Simulation summary

Task: estimate the DFT-HSE06 result for RhF₄ (P2₁/c).
Answer: computed least direct gap 1.82 eV

Q: What does DFT-r2SCAN give for KPmO₂ (R3̄m) (remark: 4f levels left out)?
A: The computed band gap is 4.19 eV.